DFT results

We ran r²SCAN on PbTi4Ge (space group P-6m2, No. 187) and found that its alloy formation enthalpy from the P63/mmc parent compounds Ti2Ge and Ti2Pb is 57.45 meV/atom.